orthorhombic Al8CuRu3 (Immm) / DFT (PBEsol) / energy of formation: -0.51 eV/atom
orthorhombic Cu2GeSeTe2 (Imm2) / DFT (PBEsol) / energy of formation: -0.08 eV/atom
monoclinic ReSrBa2O6 (C2/m) / r2SCAN meta-GGA / energy of formation: -2.69 eV/atom
Zr3Fe (P4/mmm) / MS-B86bl (remark: doubtful: it includes the strain energy of another functional's geometry) / energy of formation: -0.07 eV/atom
rhombohedral Zn2Cd5Se7 (R3m) / MACE-MPA-0 (machine-learned potential) / energy of formation: -0.64 eV/atom
orthorhombic NiZrGe (Pnma) / GAM (remark: doubtful: it includes the strain energy of another functional's geometry) / energy of formation: -0.75 eV/atom
Cd2Zn3S2Se3 (Imm2) / PET-OMAD-S+D3(BJ) (machine-learned potential) / energy of formation: -0.63 eV/atom
monoclinic RuMnP4 (P2/m) / DFT (PBEsol) / energy of formation: -0.61 eV/atom
monoclinic PtSn2Se6 (C2/m) / mBEEF (remark: doubtful: it includes the strain energy of another functional's geometry) / energy of formation: -0.35 eV/atom
monoclinic BaSiGe (P2/c) / DFT (PBEsol) / energy of formation: -0.48 eV/atom
orthorhombic In6Au2Pd (Immm) / SG4 (remark: doubtful: it includes the strain energy of another functional's geometry) / energy of formation: -0.28 eV/atom
hexagonal Zr2SbP (P6_3/mmc) / SevenNet-l3i5 (machine-learned potential) / energy of formation: -1.14 eV/atom